Computed values

We ran HSE on Ru on the Zr site (Ru_{Zr}) in ZrO2 [No. 137] and found that its emission width at 300 K (hole capture at charge -1) is 0.64 eV.

We ran HSE on Mn at an interstitial site (Mn_{i}) in diamond cubic Si (remark: a lower state may be missing; this method missed its lab check on levels) and found that its emission width at 300 K (electron capture at charge +2) is 0.17 eV.

We ran HSE on Ir on the Zr site (Ir_{Zr}) in zircon-type ZrSiO4 and found that its emission width at 300 K (electron capture at charge 0) is 0.67 eV.

When Cd on Ga's site in wurtzite GaN [P63mc] is calculated with HSE (remark: may be too deep; not checked against measurements), the emission width at 300 K (electron capture at charge 0) is 0.39 eV.

We ran DD-RSH-CAM on Ru at an interstitial site (Ru_{i}) in 2H-WS2 [No. 194] (remark: a lower state may be missing; this method missed its lab check on levels) and found that its emission width at 300 K (electron capture at charge +1) is 0.21 eV.

We ran DD-RSH-CAM on As on the N site (As_{N}) in Si2ON2 [No. 36] and found that its emission width at 300 K (electron capture at charge +1) is 0.71 eV.

When Ir on the Ga site (Ir_{Ga}) in beta-Ga2O3 (4i Wyckoff site, 6 O neighbours, mean distance 2.00 Å) is calculated with DD-RSH-CAM, the emission width at 300 K (hole capture at charge 0) is 0.62 eV.

When Sb on In's site in zinc-blende InP [F-43m] is calculated with HSE, the emission width at 300 K (hole capture at charge +1) is 0.32 eV.